DFT results

ordered MgCd0.5Zn0.5CuO3 (#8)
functional: DFT (PBE)
average distance from Zn to its 4 nearest neighbors: 1.996 Å
average distance from Cu to its 4 nearest neighbors: 1.989 Å

ordered Mg0.25Zn0.75S0.75Se0.25 (#6)
functional: r2SCAN meta-GGA
average distance from Zn to its 4 nearest neighbors: 2.373 Å
average distance from Mg to its 4 nearest neighbors: 2.453 Å